Simulation summary

Q: What does r²SCAN give for Rh₂SiBi (Pmc2₁, no. 26)?
A: The CIE 1976 lightness is 77, the CIELAB a* is 0.00, the b* is 2 and the chroma C* is 2.

Q: What does r²SCAN give for Ni₂Rh₂AsP (P4mm, no. 99)?
A: The CIE 1976 lightness is 77, the CIELAB a* is 2, the b* is 4 and the chroma C* is 4.

Q: What does r²SCAN give for Ta₁₅W (Pm3̄m, no. 221)?
A: The CIE 1976 lightness is 69, the CIELAB a* is 8, the b* is -4 and the chroma C* is 8.

Task: estimate the r²SCAN+rVV10 result for La₄YSe₅ (I4/m, no. 87).
Answer: CIE 1976 lightness 61, CIELAB a* 4, b* 23 and chroma C* 24

Task: estimate the r²SCAN+rVV10 result for ZrSb (P6₃/mmc, no. 194).
Answer: CIE 1976 lightness 72, CIELAB a* -5, b* 1 and chroma C* 5

Q: What does r²SCAN give for Sc₃RuRh₂Ge₃ (Amm2, no. 38)?
A: The CIE 1976 lightness is 72, the CIELAB a* is 3, the b* is -4 and the chroma C* is 5.

Q: What does r²SCAN give for Ca₃Au₂Bi (P3̄m1, no. 164)?
A: The CIE 1976 lightness is 77, the CIELAB a* is 6, the b* is 1 and the chroma C* is 6.

Task: estimate the r²SCAN result for BaPtAl₄ (Pmma, no. 51).
Answer: CIE 1976 lightness 78, CIELAB a* 1, b* -2 and chroma C* 2

Q: What does r²SCAN+rVV10 give for Y₄Bi₃As (Cmmm, no. 65)?
A: The CIE 1976 lightness is 68, the CIELAB a* is 3, the b* is -1 and the chroma C* is 3.

Q: What does r²SCAN give for γ-Co₂Zn₁₁?
A: The CIE 1976 lightness is 82, the CIELAB a* is 1, the b* is -1 and the chroma C* is 2.

Task: estimate the r²SCAN result for CuNb2Te4 (Pm).
Answer: CIE 1976 lightness 67, CIELAB a* -1, b* -4 and chroma C* 4

Task: estimate the r²SCAN result for Ba₂Pt (Fm3̄m, no. 225).
Answer: CIE 1976 lightness 64, CIELAB a* 32, b* 28 and chroma C* 43

Q: What does r²SCAN give for Sc₆Cu₅Ag (Cmmm, no. 65)?
A: The CIE 1976 lightness is 68, the CIELAB a* is 8, the b* is 10 and the chroma C* is 13.

Q: What does r²SCAN give for Ba₃RhAg (P2₁/m, no. 11)?
A: The CIE 1976 lightness is 71, the CIELAB a* is 0.00, the b* is 0.00 and the chroma C* is 0.00.

Q: What does r²SCAN give for CoNi (Pmma, no. 51)?
A: The CIE 1976 lightness is 87, the CIELAB a* is -1, the b* is 2 and the chroma C* is 2.

Task: estimate the r²SCAN result for La₄IrSn (C2/c, no. 15).
Answer: CIE 1976 lightness 78, CIELAB a* 0.00, b* 5 and chroma C* 5

Q: What does r²SCAN give for ScAu8Zn4 (I4/mmm)?
A: The CIE 1976 lightness is 86, the CIELAB a* is 1, the b* is 4 and the chroma C* is 4.

Task: estimate the r²SCAN result for FePdAu (Cmcm, no. 63).
Answer: CIE 1976 lightness 79, CIELAB a* 0.00, b* 0.00 and chroma C* 1

Task: estimate the r²SCAN result for Ca₂Rh₄InAs₃ (P4̄m2, no. 115).
Answer: CIE 1976 lightness 78, CIELAB a* 0.00, b* 9 and chroma C* 9

Q: What does r²SCAN give for Sr₂Rh₃PdGa₄ (P4̄m2, no. 115)?
A: The CIE 1976 lightness is 81, the CIELAB a* is 3, the b* is 4 and the chroma C* is 5.

Q: What does r²SCAN give for LaAg₂Zn₂ (I4/mmm, no. 139)?
A: The CIE 1976 lightness is 85, the CIELAB a* is -1, the b* is 1 and the chroma C* is 2.

Q: What does r²SCAN give for Nb₆WRh (Pm3̄, no. 200)?
A: The CIE 1976 lightness is 85, the CIELAB a* is 0.00, the b* is 3 and the chroma C* is 3.

Q: What does r²SCAN give for CaZr2Pd3 (P4/mmm)?
A: The CIE 1976 lightness is 74, the CIELAB a* is 4, the b* is 15 and the chroma C* is 16.

Task: estimate the r²SCAN result for V₅Cr₄Ni (P4/mmm, no. 123).
Answer: CIE 1976 lightness 79, CIELAB a* -2, b* -4 and chroma C* 4

Q: What does r²SCAN give for LaScPd₂Zn₂ (P3̄m1, no. 164)?
A: The CIE 1976 lightness is 77, the CIELAB a* is 7, the b* is 9 and the chroma C* is 12.

Q: What does r²SCAN give for CaPtAl4 (Cmcm)?
A: The CIE 1976 lightness is 81, the CIELAB a* is 2, the b* is 1 and the chroma C* is 2.

Q: What does r²SCAN give for BaSrNi₂As₄ (Amm2, no. 38)?
A: The CIE 1976 lightness is 72, the CIELAB a* is 2, the b* is 7 and the chroma C* is 7.

Q: What does r²SCAN give for BiZr₂O₂ (I4/mmm, no. 139)?
A: The CIE 1976 lightness is 68, the CIELAB a* is -4, the b* is -2 and the chroma C* is 5.

Q: What does r²SCAN give for CrZn7 (Fm-3m)?
A: The CIE 1976 lightness is 87, the CIELAB a* is 2, the b* is 0.00 and the chroma C* is 2.

Q: What does r²SCAN give for SrRuAsF (P4/nmm, no. 129)?
A: The CIE 1976 lightness is 72, the CIELAB a* is -6, the b* is 12 and the chroma C* is 13.

Task: estimate the r²SCAN result for Ta₂Ni₉Al (P4/mmm, no. 123).
Answer: CIE 1976 lightness 82, CIELAB a* 0.00, b* 0.00 and chroma C* 1

Task: estimate the r²SCAN result for cubic perovskite BaGeO₃.
Answer: CIE 1976 lightness 44, CIELAB a* 0.00, b* 0.00 and chroma C* 0.00